r2SCAN meta-GGA gives tin atom replacing aluminum at the Σ3 [1-10](112) symmetric tilt grain boundary in NiAl of CsCl type (substituting on the most compressed Al site, one solute atom per 0.80 nm²) (remark: not checked against measurements) a solute segregation energy, referenced to a substitutional site in bulk NiAl (negative values favour segregation) of 0.00 eV.
r2SCAN+rVV10 predicts that SiH2Cl2 adsorbed on Cl-terminated Ge(100)-(2×1) with one Cl per dimer atom (coverage 0.78 per nm², intact) has an adsorption-induced deformation energy of the surface of 0.02 eV, a molecular deformation energy on adsorption of 0.00 eV, a ΔE_int of the deformed adsorbate and slab of -0.27 eV, an E_ads,nl (nonlocal dispersion part of the adsorption energy) of -0.19 eV, a zero-point energy change upon adsorption (ΔZPE) of 0.02 eV and a highest harmonic ν̃ of the adsorbate of 2292 cm⁻¹.